Computed values

crystal  space group  system  method  remark  result
α-quartz SiO2  P3221  Zr on Si's site next to interstitial Li, net spin 1 μB at charge 0 and 0 μB at charge -1  hybrid DFT (HSE06)  a lower electronic state was found; one vibration describes it poorly; such barriers missed their lab check, and real ones can be far lower  classical activation energy for electron capture at charge 0, from the CC diagram 0.72 eV; Marcus activation energy for electron capture by the defect in charge state 0 0.20 eV; Marcus-theory energy barrier to hole capture, initial charge -1 0.89 eV
monoclinic ZrO2  P21/c  Pt on Zr's site, net spin 1 μB at charge -3 and 0 μB at charge -4, in a metastable form at charge -4  DD-r2SCAN  one charge is never the lowest (negative U); it has rearranged away from the named sites; a lower electronic state was found; such barriers missed their lab check, and real ones can be far lower  classical activation energy for electron capture at charge -3, from the CC diagram 0.07 eV; Marcus activation energy for electron capture by the defect in charge state -3 0.06 eV
diamond cubic Si  Fd-3m  Ge on Si's site next to interstitial Cu, net spin 0 μB at charge +1 and 1 μB at charge 0  DD-r2SCAN  from an extrapolated curve; such barriers missed their lab check, and real ones can be far lower  classical activation energy for electron capture at charge +1, from the CC diagram 1.24 eV
wurtzite AlN  P6_3mc  beryllium at the aluminum position (BeAl), net spin 1 μB at charge 0 and 0 μB at charge -1  DFT (r2SCAN)  from an extrapolated curve; such barriers missed their lab check, and real ones can be far lower  classical hole capture barrier at charge -1 from the configuration coordinate diagram 0.04 eV; Marcus-theory energy barrier to hole capture, initial charge -1 0.06 eV
bixbyite In2O3  Ia-3  ruthenium at the indium position (RuIn), on the In site with 6 O neighbours at a mean 2.18 Å, net spin 3 μB at charge +2 and 2 μB at charge +1  DD-r2SCAN  the host also self-traps holes; such barriers missed their lab check, and real ones can be far lower  classical hole capture barrier at charge +1 from the configuration coordinate diagram 0.38 eV; Marcus-theory energy barrier to hole capture, initial charge +1 0.35 eV
rutile TiO2  P42/mnm  Ta on Ti's site, net spin 0 μB at charge +1 and 1 μB at charge 0  HISS  the carrier changes its orbital on the way; depends on the cell's size; from an extrapolated curve; such barriers missed their lab check, and real ones can be far lower  classical activation energy for electron capture at charge +1, from the CC diagram 0.02 eV
InGaZnO4  P2/m  vacancy of In next to interstitial H, with its cations ordered, on the In site with 6 O neighbours at a mean 2.19 Å, net spin 2 μB at charge +2 and 1 μB at charge +1  DFT (r2SCAN)  the same atoms are lower as another defect; one vibration describes it poorly; one charge would lose its carrier to a band; such barriers missed their lab check, and real ones can be far lower  classical activation energy for electron capture at charge +2, from the CC diagram 0.09 eV
4H-SiC  -  vacancy–hydrogen defect pair (V_C–H_i), on the quasi-cubic site of C, net spin 1 μB at charge 0 and 0 μB at charge -1  HISS  such barriers missed their lab check, and real ones can be far lower  classical activation energy for electron capture at charge 0, from the CC diagram 0.04 eV; Marcus activation energy for electron capture by the defect in charge state 0 0.00 eV; Marcus-theory energy barrier to hole capture, initial charge -1 2.50 eV
hexagonal La2O3  -  silicon at the lanthanum position (SiLa), net spin 0 μB at charge +1 and 1 μB at charge 0  DFT (r2SCAN)  one charge is never the lowest (negative U); depends on the cell's size; from an extrapolated curve; such barriers missed their lab check, and real ones can be far lower  classical activation energy for electron capture at charge +1, from the CC diagram 0.10 eV; Marcus activation energy for electron capture by the defect in charge state +1 0.11 eV
diamond-cubic Ge  Fd-3m  W on Ge's site, net spin 2 μB at charge 0 and 1 μB at charge -1  DFT (r2SCAN)  the spin is unsure; one charge would lose its carrier to a band; such barriers missed their lab check, and real ones can be far lower  classical activation energy for electron capture at charge 0, from the CC diagram 0.09 eV; Marcus activation energy for electron capture by the defect in charge state 0 0.09 eV; classical hole capture barrier at charge -1 from the configuration coordinate diagram 1.26 eV; Marcus-theory energy barrier to hole capture, initial charge -1 1.06 eV
sapphire (Al2O3)  -  manganese at the aluminum position (MnAl), net spin 3 μB at charge +1 and 4 μB at charge 0  hybrid DFT (HSE06)  the carrier changes its orbital on the way; such barriers missed their lab check, and real ones can be far lower  classical hole capture barrier at charge 0 from the configuration coordinate diagram 0.37 eV; Marcus-theory energy barrier to hole capture, initial charge 0 0.25 eV
tetragonal SrTiO3  I4/mcm  Ir on Ti's site, net spin 1 μB at charge 0 and 0 μB at charge -1  DD-r2SCAN  the carrier changes its orbital on the way; depends on the cell's size; may include a distortion of the host itself; such barriers missed their lab check, and real ones can be far lower  classical activation energy for electron capture at charge 0, from the CC diagram 0.24 eV; Marcus activation energy for electron capture by the defect in charge state 0 0.22 eV; Marcus-theory energy barrier to hole capture, initial charge -1 0.53 eV